We ran PET-MAD-S 1.6 (machine-learned potential) on Pb_Zr in ZrSc2N3 (No. 164) (1-in-4 replacement) and found that its substitution energy E_sub is 6.88 eV.
When S_Te (site 3 of 7) in ZnCd7SeTe7 (No. 8) (1-in-21 replacement) is calculated with r²SCAN, the substitution energy E_sub is -0.41 eV.